Simulation summary

orthorhombic Co$_{16}$Al$_{14}$SiB (Cmmm)
functional: r2SCAN
total magnetic moment per atom: 0.00 Bohr magnetons per atom

orthorhombic yttrium zirconium tin antimonide (Y$_{3}$Zr$_{2}$Sn$_{2}$Sb) (Cmcm), (110) surface plane
functional: r2SCAN
workfunction: 4.28 eV